MgSSe5Zn5 (Pm) by sX-LDA => calculated widest band gap in the vicinity of the Fermi level 2.353 eV, calculated gap between the highest occupied and lowest unoccupied levels 2.353 eV
TiCu3 (P63/mmc), (0001) surface, 8.3 Å film by HSE06 (remark: doubtful: it includes the strain energy of another functional's geometry) => surface formation energy 1.77 J/m2
CaY3 (P-6m2), (11-20) surface plane, 7.2 Å thin film by PBEsol => surface formation energy 0.94 J/m2
BGaMo2 (P63/mmc), neutral B_Ga, 32-atom supercell by PBEsol => density of states within about 0.4 eV of the Fermi energy 0.515 states/eV per atom
InAlCl6 (C2), sheet, 4 layers by rVV10 => calculated electronic band gap 3.38 eV
Fe8MgTa3 (P3m1), neutral V_Ta (next to 12 Fe and 4 Ta), 36-atom supercell by PBEsol+DMFT => largest screened d-shell local moment in the paramagnetic phase 1.041 μB, instantaneous d-shell moment (maximum over sites) 2.043 μB
CdZnSeTe (P1), neutral Te vacancy (site 1 of 4), 32-atom cell by HSE06 => calculated widest band gap in the vicinity of the Fermi level 1.596 eV, calculated gap between the highest occupied and lowest unoccupied levels 1.596 eV
TaCrAlC (P63mc), (10-10) surface, 12.9 Å film by r2SCAN => density of states within about 0.2 eV of the Fermi energy 0.478 states/eV per atom, spin polarization near the Fermi level 22.13 %
D022 Al3V (I4/mmm) by r2SCAN => density of states within about 0.4 eV of the Fermi energy 0.248 states/eV per atom
CoNi3Pt2 (P-3m1), (10-10) surface plane, 6.8 Å thin film by HSE12s => calculated electronic band gap 0.00 eV
GeNi5 (C2/m), (100) surface plane, 7.4 Å thin film by r²SCAN+rVV10 (remark: doubtful: it includes the strain energy of another functional's geometry) => surface formation energy 2.65 J/m2
Nb2Se3, 2D slab by r²SCAN+D3(BJ)-ATM (remark: doubtful) => WF 5.32 eV
Ba2OHI, (100) film, about 12 Å thick (on the ordered crystal's own axes), with Sr for the outermost Ba by HSE06 => electron affinity χ 1.32 eV
Mg5Rh6Si (Cmmm), (010) surface plane, 6.4 Å thin film by r2SCAN => surface formation energy 1.68 J/m2
GeMn3Ta2 (R-3m), Nb_Ta, 1 in every 8 substituted by r2SCAN => unit cell dimension a 4.914 Å, unit cell dimension c 12.00 Å, average bond length at the dopant site (16 nearest neighbors) 2.914 Å, change in average atomic volume 0.246 %
GaS (C2/m) by r²SCAN+D3(BJ) => mean nearest-neighbour (NN) distance of gallium for a coordination number of 4 2.356 Å
PtS6V2, W_V in a sheet, 1 in every 6 substituted by vdW-DF2 => WF 5.56 eV
PbSnS2 (P1) by PBEsol => unit cell dimension a 4.106 Å, unit-cell edge length b 7.117 Å, unit cell dimension c 10.87 Å
tetragonal InTe, Zn_In (4-fold site), 1 in every 16 substituted by r2SCAN => unit cell dimension a 8.468 Å, unit cell dimension c 7.190 Å, average bond length at the dopant site (4 nearest neighbors) 2.718 Å, change in average atomic volume -2.993 %
AgAlCu2Sc4 (R-3m), neutral V_Sc (8-fold site), 32-atom supercell, elemental reference states by r²SCAN+SOC (remark: doubtful: it includes the strain energy of another functional's geometry) => ΔE_f 2.23 eV
MgSSe2Zn2 (I-4m2), (100) surface plane, 7.9 Å thin film by HSE06 => surface formation energy 0.41 J/m2
Fe2MnNSn (P4/mmm) by PET-OMat-S (machine-learned potential) => incompressibility 80 GPa
Cr2FeKO8 (C2/m), neutral Fe_i, 36-atom supercell by r²SCAN+rVV10 (remark: not the ground state) => total magnetic moment per cell 19 μB, largest local magnetic moment (spin contribution) 3.844 μB
GeNbTa (Pnma), (001) surface plane, 16.9 Å thin film by HSE06 => density of states within about 0.2 eV of the Fermi energy 0.372 states/eV per atom
ClOSc, 2D slab by mTASK => ionization energy 9.03 eV
Al7AsP2Sb4 (R3m), Ge_Sb (site 1 of 4), 1 in every 16 substituted by r²SCAN+D3(BJ) (remark: doubtful: it includes the strain energy of another functional's geometry) => substitution energy E_sub 0.72 eV
Ni2AlP (P21/c) by PBEsol => cell volume per atom 12.1 Å^3/atom
RhSn4 (P4/nbm), (101) surface, 8.5 Å film by HSE12 => calculated electronic band gap 0.00 eV
AlAu8 (I4/mmm), (101) surface plane, 14.4 Å thin film by PBEsol => nearest-neighbor distance averaged over all atoms 2.741 Å, film thickness (nucleus to nucleus) 12.99 Å, shortest interatomic contact 2.608 Å
Cu6La2Sr, thin film exposing the (10-10) face, ~13 Å slab cut parallel to {11-20} of the hexagonal parent structure, with Li occupying the outermost Cu sites by PBEsol => density of states within about 0.2 eV of the Fermi energy 0.866 states/eV per atom, spin polarization near the Fermi level 5.28 %, largest local magnetic moment (spin contribution) 0.111 μB
CoNiPt2 (Pmm2), (110) surface plane, 8.6 Å thin film by LDA => density of states within about 0.2 eV of the Fermi energy 1.315 states/eV per atom, spin polarization near the Fermi level -59.71 %, largest local magnetic moment (spin contribution) 1.941 μB
Bi2O4Zn (C2/m), (010) surface plane, 3.4 Å thin film by r2SCAN => electron affinity χ 3.49 eV